First-principles data

compound & symmetry & case & functional & remark & result \\
\hline
Hf2Zr2S3Se5 & P3m1 & +3% biaxial strain in the (0001) plane & r2SCAN meta-GGA & - & harmonic mean of the directional hole effective masses 0.562 m₀ \\
Al2LaO6Y & R32 & biaxial ε_∥ = +2.4%, (0001) plane & GGA-PBEsol & - & harmonic mean of the directional hole effective masses 0.943 m₀; strain energy E_s 16.25 meV/atom; mean in-plane stress (negative in compression) 10.33 GPa \\
cubic AlF3 & - & biaxial ε_∥ = -2%, (001) plane & DFT-LDA & doubtful & harmonic mean of the directional hole effective masses 2.127 m₀ \\
GeSb2Se2Te2 & - & sheet, uniaxial strain of -1% in the sheet plane, transverse to the shortest primitive vector & rVV10 & - & harmonic mean of the directional hole effective masses 0.494 m₀; strain energy E_s 0.519 meV/atom; σ_2D (uniaxial, tensile positive) -0.769 N/m \\
Mg2CdZn3O6 & Cm & +1% biaxial strain in the (001) plane, other dimensions held & GGA-PBE & doubtful: the differences between the cells may be largely numerical noise or rounding & harmonic mean of the directional hole effective masses 0.704 m₀ \\
Mo3Te8W & Imm2 & +0.75% strain applied along the [001] axis & DFT-LDA & - & harmonic mean of the directional hole effective masses 1.327 m₀ \\
low-temperature AsLi3O4 & - & +1.2% strain applied along the [001] axis & optB88-vdW & - & harmonic mean of the directional hole effective masses 2.948 m₀ \\
Hf4Se10Zr & P-3m1 & biaxial ε_∥ = +1.2%, (0001) plane & optB88-vdW & doubtful: the gap is so narrow that the bands may be inverted & harmonic mean of the directional hole effective masses 0.406 m₀ \\
Al2As3In2Sb & R3m & - & GGA-PBE & doubtful: the gap is so narrow that the bands may be inverted & harmonic mean of the directional hole effective masses 0.094 m₀ \\
GeO8Si2Sn & Cmmm & - & GGA-PBE & - & harmonic mean of the directional hole effective masses 1.388 m₀ \\
Br12HfPtRb4 & P-3m1 & - & GGA-PBE & doubtful & harmonic mean of the directional hole effective masses 2.826 m₀ \\
K2O6SbTa & P4/mmm & - & SCAN & doubtful & harmonic mean of the directional hole effective masses 1.239 m₀ \\
AgS3Ta & R3c & - & r2SCAN meta-GGA & - & harmonic mean of the directional hole effective masses 0.853 m₀ \\
MoO9Te2 & P-3m1 & external pressure of 6 GPa & GGA-PBE & doubtful: the gap is so narrow that the bands may be inverted & harmonic mean of the directional hole effective masses 1.297 m₀ \\
MoO6Te & P4/mbm & external pressure of 5 GPa & GLLB-SC & doubtful & harmonic mean of the directional hole effective masses 2.047 m₀ \\
In2AlN3 & Imm2 & - & LAK & doubtful & harmonic mean of the directional hole effective masses 0.376 m₀ \\
AlAs2Ga & P3m1 & biaxial ε_∥ = -1.5%, (0001) plane & GGA-PBE & - & harmonic mean of the directional hole effective masses 0.174 m₀ \\
Mg3O8Zn5 & P3m1 & +2% (11-20) biaxial strain, out-of-plane dimension fixed & GGA-PBEsol & - & harmonic mean of the directional hole effective masses 0.732 m₀; strain energy E_s 7.992 meV/atom; mean in-plane stress (negative in compression) 5.500 GPa \\
S2SnZn & - & sheet, in the SnZnSe2 lattice & GGA-PBE & - & harmonic mean of the directional hole effective masses 1.280 m₀ \\
Se2SnZn & - & sheet & GLLB-SC & doubtful & harmonic mean of the directional hole effective masses 0.271 m₀ \\
In2SSe & Pmn2_1 & biaxial ε_∥ = +1.6%, (001) plane & GGA-PBE & - & harmonic mean of the directional hole effective masses 0.734 m₀; strain energy E_s 1.492 meV/atom; mean in-plane stress (negative in compression) 0.556 GPa \\
O4SiSn & Ima2 & - & GGA-PBEsol & doubtful & harmonic mean of the directional hole effective masses 1.770 m₀ \\
Ag2BrI & C2/m & +2.4% shear, axes [010] and [100] & GGA-PBE & doubtful & harmonic mean of the directional hole effective masses 0.529 m₀ \\
CK4O6Zr & C2 & in the K4TiCO6 lattice & r2SCAN meta-GGA & - & harmonic mean of the directional hole effective masses 3.363 m₀ \\